Calculated properties

SiOCH model surface of methylated a-SiO2 (2.8 Si-CH3/nm², 1.4 OH/nm²), pivalic acid adsorbed, surface cell area 1.45 nm² by r²SCAN+rVV10 (remark: one patch of a glass that a learned potential made; the slab may have a lower form) => change in surface dipole moment per simulation cell upon adsorption (positive when its positive end faces outward) 0.10 e Å, ZPVE contribution to the adsorption energy 0.05 eV, molar entropy of adsorption (harmonic) at 250 °C and 1 bar -182 J/(mol K)